| Formula | Space group | Theory | Calculated smallest direct gap [eV] |
|---|---|---|---|
| RbLiH2Cl4 | No. 97 | rSCAN | 5.569 |